Simulation summary

* aqueous hydrolysis of the silicon–nitrogen bond by H2O in silicon nitride modeled as the Si(NH2)3-NHSi(OH)3 cluster, associative reaction in pure water with 3 more waters included explicitly: LC-ωPBE-D3(BJ)/SMD//B3LYP-D4 (remark: this method missed its lab check; the change with temperature is unreliable; probably overstates the barrier, as another protonated group would leave first; ωB97M-V's Si-N barriers are far below those from measured etch rates) common logarithm of the transition-state theory (TST) rate per bond per second in pure water at 80 °C 3.5, common logarithm of the transition-state theory (TST) rate per bond per second in pure water at 160 °C 4.7
* InGaZnO4 with an amorphous structure, Zn atom (neighbours O at 1.88, 1.91, 1.98 and 2.22 Å; nearest metal Zn at 2.93 Å; 3.91 Å from the defect) at interstitial H (charge +1; as a hydroxyl; nearest metals Zn at 2.5 Å, Ga at 2.5 Å, In at 2.6 Å, Zn at 2.6 Å and In at 2.9 Å): r²SCAN (remark: not checked against measurements; a learned potential made the glass; includes a lasting rearrangement of the glass; without the cell's charged background, about 0.2 eV higher per unit of positive charge; with the core hole its sign may differ) Zn 1s binding energy shift without final-state effects, relative to the Zn average in the defect-free film -0.03 eV, initial-state contribution to the Zn 1s binding energy shift, referenced to the same atom with no defect present 0.45 eV